Calculated properties

## Pd3Cu3Au2 in Cmmm
OFR2 results
remark: doubtful: it includes the strain energy of another functional's geometry
energy of mixing from Pd3Cu5 and Pd3Au5 in the Cmmm structure: -12.48 meV/atom

## Pd3Cu2Au3 in Amm2, orthorhombic
HSE06 results
remark: doubtful: it includes the strain energy of another functional's geometry
energy of mixing from Pd3Cu5 and Pd3Au5 in the Cmmm structure: -12.25 meV/atom